Computed values

| Formula | System | Theory | Remark | E_vac − EF [eV] |
|---|---|---|---|---|
| NbW2S6 | sheet, +2% biaxial strain in its plane | r²SCAN+rVV10 | - | 5.97 |
| HgAgI2 | 2D sheet | PBE+D3(BJ) | - | 5.08 |
| Mo3WSeTe7 | 2D sheet | r2SCAN | doubtful | 4.58 |
| NbInS3 | 2D sheet, -0.75% equibiaxial in-plane strain | PBEsol+SOC | doubtful | 4.34 |
| GeSSe | sheet | LDA | doubtful | 6.02 |
| MoReTe4 | 2D sheet | PBE | - | 4.32 |
| ReMo2S3Se3 | 2D sheet, -1% equibiaxial in-plane strain | PBE | doubtful | 3.99 |
| Nb2SSe3 | 2D sheet | HSE06 | doubtful: this k-mesh is coarse for a metal | 5.89 |
| GeSb2S4 | sheet, on the lattice of GeSb2Se4 | PBEsol | doubtful | 6.41 |
| ZrSnSSe3 | sheet | rSCAN | - | 6.27 |
| TaMo2S5Se | 2D sheet | PBEsol | doubtful | 5.67 |
| MoNbS3Se | 2D sheet, +0.5% equibiaxial in-plane strain | AM05 | doubtful | 5.90 |
| In2Te3 | 2D sheet | r2SCAN | - | 5.65 |
| ZrSnS2Se2 | sheet | LDA | - | 6.05 |
| MnFeBr4 | sheet, +2% uniaxial strain in its plane, at right angles to a shortest lattice vector | LDA | - | 5.58 |
| Ga2SSeTe | 2D sheet | LDA | doubtful | 5.47 |